Calculated properties

Formula  Symmetry  System  Functional  Remark  Result
elementary step TiCl₂(ads) + H(ads) → TiCl(ads) + HCl(ads) on C54-TiSi₂(111) with Si termination  -  -  harmonic transition-state theory on RPBE//rev-vdW-DF2  -  log10 of the forward rate constant in s⁻¹ (200 °C, per site at unit coverages) 0.0; log10 of the forward rate constant in s⁻¹ (300 °C, per site at unit coverages) 2.3; log10 of the forward rate constant in s⁻¹ (400 °C, per site at unit coverages) 3.9; log10 of the backward rate constant in s⁻¹ (300 °C, per site at unit coverages) 8.5
gas-phase reaction Co(dmamp)2 → Co(dmamp) + dmamp  -  dmamp: 1-dimethylamino-2-methyl-2-propoxo  a collision-limit estimate on ωB97M(2)//PBE0-D3(BJ)  not checked against measurements; far from the other functionals  log10 of an upper bound on the high-pressure rate constant in s⁻¹ (200 °C) -34.2; log10 of an upper bound on the high-pressure rate constant in s⁻¹ (300 °C) -24.2; log10 of an upper bound on the high-pressure rate constant in s⁻¹ (400 °C) -17.3
the reaction CHNH* → HCN* + H* on Rh(111)  -  -  harmonic transition-state theory on rev-vdW-DF2  this method missed its lab check on barriers  log10 of the forward rate constant in s⁻¹ (200 °C) 3.0; log10 of the forward rate constant in s⁻¹ (300 °C) 4.9; log10 of the forward rate constant in s⁻¹ (400 °C) 6.2; log10 of the backward rate constant in s⁻¹ (300 °C, per site at unit coverages) 5.0
amorphous In-Ga-Zn-O (In:Ga:Zn = 1:3:2)  -  Ga atom (bonded to 4 O; 3.19 Å from the defect) at an O vacancy (charge +2; the missing O was bonded to 1 In and 2 Ga; nearest metals Ga at 2.3 Å, In at 2.3 Å, Ga at 2.8 Å, Ga at 3.2 Å and Ga at 3.2 Å)  HSE06 on r2SCAN geometries  such values missed their lab check; a learned potential made the glass  quadrupole coupling C_Q of ⁷¹Ga 17.9 MHz
aluminum nitride  -  Na interstitial (Naᵢ), +1 charge state, 1 × 10²⁰ defects per cm³, excluding scattering by free carriers, isotropic average  HSE06 (partly with r2SCAN force constants) + T-matrix and Boltzmann transport  the same calculation in r2SCAN missed its lab check on dopants that give free carriers; the defect's scattering is probably a little low  lattice thermal conductivity at 300 K (free paths limited by boundaries to 20 nm) 28.2 W/(m K); lattice thermal conductivity at 300 K (free paths limited by boundaries to 100 nm) 62.9 W/(m K); lattice thermal conductivity at 300 K (free paths limited by boundaries to 1000 nm) 127 W/(m K)
α-cristobalite SiO₂(101) slab terminated by 4.9 single Si–OH groups per nm² of surface  -  etch step (*CH2)SiF2(CH3) + HF(g) → *CH3 + SiF3(CH3)(g) (HF breaking the last Si-C back bond), lateral cell size: 1.63 nm²  r2SCAN+rVV10  charges from the smooth valence density  Bader charge of the reacting C atom at the transition state -1.38 e; Bader charge of the reacting Si atom at the transition state 3.08 e; Bader charge of the reacting F atom at the transition state -0.79 e; Bader charge of the reacting H atom at the transition state 0.49 e
cubic ScAl  Pm3̄m, cubic  chlorine trapped by the scandium vacancy, Cl adjacent to 1 Al and 4 Sc, one Al_Sc antisite formed by Al vacating its own site  PBEsol on rescaled r2SCAN geometries  not checked against measurements  binding energy of interstitial Cl to the vacancy (positive if they attract, without zero-point energy) 1.08 eV; binding energy of interstitial Cl to the vacancy (positive if they attract, with zero-point energy from r2SCAN) 1.09 eV
(001)-oriented polar orthorhombic Hf₀.₅Zr₀.₅O₂ (space group Pca2_1) between short-circuited (110)-oriented tungsten electrodes  -  8 cation planes thick, ordered alloy, bcc W strained to fit the film, abrupt single-domain model, polarization counted from cubic fluorite, with 1/2 O removed and 1/2 N added for each outermost cation at its top interface, polarized toward the top interface  TASK on r2SCAN+rVV10 geometries  the same calculation in HSE06 missed its lab check  electron barrier (interface that the polarization points away from) 1.82 eV; electron barrier (interface that the polarization points toward) 1.53 eV; hole barrier (interface that the polarization points away from) 3.53 eV; hole barrier (interface that the polarization points toward) 3.82 eV
diamond cubic Si  Fd-3m  Mn on Si's site, charge 0, spin 3/2, about C3v symmetry, nucleus: Si with 4 Si at 2.33 to 2.36 Å, 3.96 Å from the atom with the most spin, mean of 3 alike  HSE06  may be spin-contaminated  net spin on the atom (in its Voronoi cell) 0.009 electrons; net s spin on the atom (in its PAW sphere) 0.003 electrons; net p spin on the atom (in its PAW sphere) 0.005 electrons; net d spin on the atom (in its PAW sphere) -0.001 electrons
2H-phase WSe₂ (P63/mmc) with 6.25% substitution of As for Se (dopant density 2.0×10²¹ cm⁻³)  -  bulk layered structure, periodically repeated neutral impurities, r2SCAN+rVV10 lattice of the pure host, spin-orbit coupling not included  TASK on r2SCAN+rVV10 geometries  not checked against measurements  Fermi level below the valence band edge (undoped host with as many holes in rigid bands) 0.460 eV; density of states at the Fermi level (undoped host with as many holes in rigid bands) 1.1e+22 per eV per cm³
amorphous In-Ga-Zn-O (In:Ga:Zn = 5:1:3)  -  In atom (with a share of the trapped electrons; neighbours O at 2.15, 2.17, 2.19 and 2.36 Å; nearest metal In at 3.11 Å; 3.06 Å from the defect) at interstitial H (charge -1; as a hydroxyl; nearest metals Zn at 2.4 Å, In at 2.6 Å, In at 2.7 Å, In at 2.7 Å and In at 2.8 Å)  r2SCAN ΔSCF  not checked against measurements; a learned potential made the glass; it may ionize in a larger cell; metals trap two of the electrons, and in HSE06 such forms are almost never as stable as charge +1; without the cell's charged background, about 0.2 eV higher per unit of positive charge  core-level In 3d binding-energy shift (relative to its element's mean in the defect-free film) -0.62 eV
magnesium oxide  -  C on the O site (C_O), charge +3, spin 1/2, about Cs symmetry, nucleus: O with 6 Mg at 2.07 to 2.15 Å, 2.48 Å from the atom with the most spin  HSE06  this charge is never the stable one  isotropic ¹⁷O hyperfine coupling a -27.0 MHz; axial ¹⁷O hyperfine coupling b (A∥ = a + 2b) -9.39 MHz; quadrupole coupling eQVzz/h of ¹⁷O 0.77 MHz; field-gradient asymmetry η 0.07; net spin on the atom (in its Voronoi cell) 0.055 electrons; net s spin on the atom (in its PAW sphere) 0.003 electrons
amorphous InGaZnO4 of low density (5.24 g/cm³)  -  O atom (bonded to 1 In and 2 Ga; 2.66 Å from the defect) at an O vacancy holding one H (charge -1; as H on metal; the missing O was bonded to 2 Ga and 1 Zn; nearest metals Ga at 2.0 Å, Ga at 2.2 Å, In at 2.6 Å, Zn at 2.6 Å and Ga at 3.3 Å)  r2SCAN  such values missed their lab check; a learned potential made the glass; it may ionize in a larger cell; metals trap two of the electrons, and in HSE06 such forms are almost never as stable as charge +1  quadrupole coupling C_Q of ¹⁷O 5.24 MHz; field-gradient asymmetry η 0.29
gas-phase reaction Ru(CO)5 → Ru(CO)4 + CO  -  -  a collision-limit estimate on PBE0-D3(BJ)  not checked against measurements  log10 of an upper bound on the high-pressure rate constant in s⁻¹ (200 °C) 2.6; log10 of an upper bound on the high-pressure rate constant in s⁻¹ (300 °C) 5.4; log10 of an upper bound on the high-pressure rate constant in s⁻¹ (400 °C) 7.3
gaseous TiCpH3  -  name: (cyclopentadienyl)trihydridotitanium  ωB97M-V//ωB97X-D3(BJ)  -  change in the cation's energy on relaxing from the neutral's geometry (the cation is rearranged) -3.13 eV; change in the anion's energy on relaxing from the neutral's geometry -0.36 eV
a-Al₂O₃/a-SiO₂ interface with a nearby oxygen vacancy  -  distance to interface 1 = 4.4 Å, in a-Al₂O₃, Al coordination number 3  HSE06  one site in one model; a metastable level; the glass itself may hold the carrier; this method missed its lab check  transition level above valence band of amorphous Al2O3 (-1/-2) 5.22 eV; transition level below conduction band of amorphous Al2O3 (-1/-2) 0.22 eV; transition level above valence band of amorphous SiO2 (-1/-2) 5.73 eV; transition level below conduction band of amorphous SiO2 (-1/-2) 1.74 eV
amorphous In-Ga-Zn oxide (In:Ga:Zn = 1:2:1)  -  O atom (bonded to 2 Ga and 1 Zn; 3.14 Å from the defect) at an O vacancy (charge 0; the missing O was bonded to 3 Ga; nearest metals Ga at 1.5 Å, Ga at 1.7 Å, Ga at 2.6 Å, Ga at 3.4 Å and Zn at 3.4 Å)  LAK on r2SCAN geometries  such values missed their lab check; a learned potential made the glass  quadrupole coupling C_Q of ¹⁷O -4.37 MHz
reaction MoH(NH2)Cp2* → Mo(NH2)Cp2* + H* on Mo/N-terminated β-Mo2N(001)  -  -  rev-vdW-DF2  -  Mo-H distance in the transition state (breaking bond) 3.00 Å; magnitude of the transition state's imaginary frequency (rigid slab) 242 cm-1; net Bader charge on the adsorbate in the transition state -1.33 e; zero-point correction to the forward barrier -0.08 eV
dissociation of RhClBr into RhBr and Cl in the gas phase  -  -  r2SCAN-D4//ωB97X-D3(BJ)  not checked against measurements  bond dissociation energy at 0 K 3.41 eV
elementary step CO₂* → CO* + O* on Si-terminated MoSi₂(112) (tetragonal phase) at an initial O* coverage of 7.3 nm⁻²  -  periodic surface cell of 1.24 square nanometres  RPBE//rev-vdW-DF2  the layer has a lower arrangement that the search missed; the surface itself rearranges; counts from the reactant's rearranged layer; the top may be too high, as its layer is in a higher form than the reactant's; may include a further rebuilding of the surface; any barrier to entering the layer is left out; only an estimate, as no saddle converged  energy of the transition state relative to the gas-phase reactant 0.24 eV
SrRuO₃/t-BaTiO₃ (P4mm)/SrRuO₃ (001) junction with RuO₂-terminated electrodes at zero bias (short circuit)  -  17 cation planes thick, ending in BaO, cubic perovskite SrRuO3 strained to fit the film, abrupt single-domain model, with Sr in place of all the outermost cations at its top interface  PBEsol on r2SCAN+rVV10 geometries  not checked against measurements  energy difference between the polarities (polarized up minus down) -0.02 J/m²
interstitial N at the Σ3 (111)[1-10] symmetric tilt grain boundary in fluorite NiSi2  -  one solute atom per 0.88 nm²  r2SCAN  not checked against measurements  Rice-Wang change in the work of separation per solute atom (negative if embrittling) (solute left where the cleavage finds it) 0.24 eV; change in the work of separation per area (solute left where the cleavage finds it) 0.04 J/m²; free-surface segregation energy from an interstitial site in bulk NiSi2 (negative if bound) (solute left where the cleavage finds it) -0.57 eV
B(CH₃)₃ + SiH₄ → CH₃B(CH₃)SiH₃ + CH₄ (silylation, gas phase)  -  -  ωB97M-V//ωB97X-D3(BJ)  not checked against measurements  reaction enthalpy at 298 K 30.1 kJ/mol; Gibbs energy of reaction at 100 °C and 1 bar 27.6 kJ/mol; Gibbs energy of reaction at 200 °C and 1 bar 26.5 kJ/mol; Gibbs energy of reaction at 300 °C and 1 bar 25.3 kJ/mol; Gibbs energy of reaction at 400 °C and 1 bar 24.1 kJ/mol
gas-phase dissociative electron attachment e⁻ + MoCl3(NMe2) → MoCl3 + NMe2⁻  -  -  PBE0-D3(BJ)//ωB97X-D3(BJ)  not checked against measurements  thermochemical threshold energy at 0 K 2.40 eV